Simulation summary

Task: estimate the HSE06 result for RbAmO$_2$F$_2$ (space group R-3m, #166) (under biaxial strain of +0.75% in the (11-20) plane) (remark: doubtful).
Answer: calculated band gap 2.7 eV

Q: What does HSE06 give for La3NOS2 (space group C2/m)?
A: The calculated band gap is 2.9 eV.

Q: What does HSE06 give for Ba$_2$Li$_2$STeF$_2$ (space group P4mm, #99)?
A: The calculated band gap is 3.5 eV.

Task: estimate the GW (G0W0@HSE06) result for C$_7$H$_5$As (space group Pc, #7).
Answer: calculated band gap 4.7 eV

Q: What does HSE12s give for HfPtGe (space group Pnma, #62) (under biaxial strain of +1.5% in the (010) plane)?
A: The calculated band gap is 0.0 eV.

Task: estimate the HSE06 result for FeHgO (space group C2/m, #12) (spin-paired calculation).
Answer: calculated band gap 0.0 eV

Task: estimate the HSE12s result for V5Se2S2 (space group C2/m) (+1.2% biaxial strain in the (001) plane).
Answer: calculated band gap 0.0 eV

Q: What does HSE06 give for TaIr$_3$Ga$_2$ (space group P4/mmm, #123) (external pressure of 5 GPa)?
A: The calculated band gap is 0.0 eV.

Q: What does LDA+SOC give for TaMo$_3$Se$_8$ (space group P-6m2, #187) (under biaxial strain of -1.6% in the (0001) plane)?
A: The calculated band gap is 0.0 eV.

Task: estimate the r2SCAN result for U$_2$NiCdSn$_2$ (space group P-6m2, #187).
Answer: calculated band gap 0.0 eV

Task: estimate the HSE06 result for Nb$_2$MnTe$_4$ (space group C2/m, #12) (↑↑ spin arrangement).
Answer: calculated band gap 0.0 eV

In experiments on SiO2 (amorphous, fused silica), the band gap is 8.9 eV.
Task: estimate the DD-PBE0 result for SiO$_2$ (space group P2$_1$/c, #14).
Answer: calculated band gap 10.0 eV

Task: estimate the GLLB-SC result for H3PSe4 (space group Cm).
Answer: calculated band gap 3.4 eV

Task: estimate the HSE06 result for Sc$_4$InAl$_2$N$_7$ (space group R-3m, #166) (external pressure of 1.5 GPa).
Answer: calculated band gap 1.8 eV

Q: What does TM give for Ti$_{10}$PdPt (space group C2/m, #12)?
A: The calculated band gap is 0.0 eV.

Q: What does HSE06 give for Mg$_2$Cd$_2$ZnS$_5$ (space group Imm2, #44)?
A: The calculated band gap is 3.1 eV.